{"compound": "ZnO (space group P63mc) with 2.08% Zr occupancy of the Zn sites (8.8×10²⁰ Zr atoms per cm³)", "system": "periodic charge-neutral doping, pristine r2SCAN lattice constants, SOC not included", "method": "r²SCAN", "remark": "not checked against measurements", "EF − EC (rigid-band approximation, undoped host at the same electron concentration) [eV]": 1.471, "D(EF) for rigid bands of the pure host at matched electron density [per eV per cm³]": 2.6e+21}